Task: estimate the HSE result for Mn₆NiBi₂ (No. 189) ((10-10) in-plane biaxial strain of -1%) (remark: doubtful).
Answer: near-EF spin polarization 20.10 %

Q: What does GGA-PBEsol give for CoPt₇ (No. 225) (under biaxial strain of +2% in the (001) plane, other dimensions fixed)?
A: The near-EF spin polarization is -34.72 %, the highest spin moment of any atom is 2.116 μ_B, the magnetocrystalline anisotropy energy (MAE, easy axis positive) is -0.023 meV/atom, the Ku is -0.238 MJ/m³, the orbital part of the moment on the most strongly magnetic element is 0.042 μ_B and the strain energy is 20.59 meV/atom.

Task: estimate the GGA-PBEsol result for La₂Fe₁₇ (No. 166) ((0001) in-plane biaxial strain of -2%).
Answer: near-EF spin polarization -3.76 %, highest spin moment of any atom 2.395 μ_B, strain energy 6.597 meV/atom and average in-plane normal stress (+ tensile, − compressive) -4.019 GPa

Q: What does r²SCAN give for Ti₄NbCo₅ (No. 123) (P = 4 GPa)?
A: The near-EF spin polarization is 37.60 %.

Q: What does r²SCAN give for HfZr₂Mn₃ (No. 164) (spin-polarized, FM)?
A: The near-EF spin polarization is -51.14 % and the highest spin moment of any atom is 3.487 μ_B.

Q: What does r²SCAN give for Hf₂CrMoN₂ (No. 38) (remark: doubtful: the run may have ended in a false, metastable or unconverged electronic or spin state)?
A: The near-EF spin polarization is 21.53 %.

Q: What does GGA-PBEsol give for KReF₆ (No. 225) (under uniaxial strain of +3% in the [110] direction, other dimensions fixed)?
A: The near-EF spin polarization is 100 %, the highest spin moment of any atom is 1.523 μ_B, the strain energy is 0.406 meV/atom and the axial stress under uniaxial loading (tensile positive) is 0.613 GPa.

Task: estimate the GGA-PBEsol result for SrCaFeGeO₆ (No. 119) (remark: doubtful).
Answer: near-EF spin polarization -39.79 %

Q: What does SOGGA give for Eu₂Rh₂Al₈SiGe₃ (No. 107) (P = 16 GPa) (remark: doubtful)?
A: The near-EF spin polarization is 62.26 %.

Task: estimate the r2SCAN+rVV10 result for CoNiCl₆ (No. 162) (under uniaxial strain of +3% in the [0001] direction, other dimensions fixed).
Answer: near-EF spin polarization 98.49 % and highest spin moment of any atom 1.051 μ_B

Task: estimate the r²SCAN result for copper chromate (No. 63) (uniaxial strain ∥ [100]: +0.8%).
Answer: near-EF spin polarization -94.82 %, highest spin moment of any atom 0.653 μ_B, strain energy 0.294 meV/atom and axial stress under uniaxial loading (tensile positive) 1.163 GPa

Q: What does MGGAC give for Cu₆CoNi (No. 187) (remark: doubtful)?
A: The near-EF spin polarization is -28.31 %.

Task: estimate the vdW-DF-C09 result for CsIrF₆ (No. 166) (under uniaxial strain of +1.5% in the [0001] direction, other dimensions fixed).
Answer: near-EF spin polarization -100 % and highest spin moment of any atom 1.166 μ_B

Task: estimate the r2SCAN+rVV10 result for FeNb₂TeS₅ (No. 8) (remark: doubtful).
Answer: near-EF spin polarization -29.62 %

Task: estimate the r²SCAN result for Ti₂WPt₃ (No. 156).
Answer: near-EF spin polarization 19.65 % and highest spin moment of any atom 0.668 μ_B

Q: What does GGA-PBEsol give for Cu₅Fe (No. 65)?
A: The near-EF spin polarization is -64.98 %, the G_VRH is 58.53 GPa, the Hill-averaged Young's modulus is 157.3 GPa, the isotropic Poisson ratio (VRH) is 0.344, the longitudinal sound velocity vl (polycrystalline) is 5.202 km s⁻¹ and the polycrystalline transverse sound velocity is 2.539 km s⁻¹.